compound & space group & case & method & result \\
\hline
Ni$_2$In$_3$ & P-3m1, #164 & - & PBEsol+DMFT & largest lasting moment of a d shell in the paramagnet 0.031 μB; largest instantaneous moment of a d shell 0.953 μB; mass enhancement of the quasiparticles 1.215 \\
Ca$_2$MnBiO$_6$ & C2/m, #12 & uniaxially strained by -0.8% along [010] & PBEsol+DMFT & largest lasting moment of a d shell in the paramagnet 3.144 μB; largest instantaneous moment of a d shell 3.344 μB \\